DFT results

[DFT (r2SCAN)] BeCdGe2P4 (space group I-4): heat of formation = -0.2 eV per atom
[DFT-PBEsol] CsRbPb2I6 (space group Pmn2_1): heat of formation = -1.2 eV per atom
[DFT (LDA)] Heusler VRu2Ga: heat of formation = -0.4 eV per atom
[DFT (r2SCAN)] CrMn2Ni (space group Fm-3m) (remark: doubtful): heat of formation = 0.2 eV per atom